{"compound": "non-crystalline Si₀.₆₂Sr₀.₃₈O₀.₈₆₁N₀.₅₀₆", "method": "r²SCAN with HSE06's shift", "remark": "a learned potential made the glass", "calculated Tauc gap [eV]": 5.049, "refractive index at 633 nm": 1.785}
{"compound": "non-crystalline Sb₄₃Ge₂₅Te₃₂", "method": "r²SCAN with HSE06's shift", "remark": "a learned potential made the glass; this method failed a lab check: Tauc gap, between like materials", "calculated Tauc gap [eV]": 0.232}
{"compound": "amorphous Ge22As11Sb5Te62", "method": "r²SCAN with HSE06's shift", "remark": "a learned potential made the glass; this method failed a lab check: Tauc gap, between like materials", "calculated Tauc gap [eV]": 0.743}
{"compound": "non-crystalline 90.1SiO₂-9.9Y₂O₃ (mol%)", "method": "r²SCAN with HSE06's shift", "remark": "a learned potential made the glass", "calculated Tauc gap [eV]": 6.720, "refractive index at 633 nm": 1.563}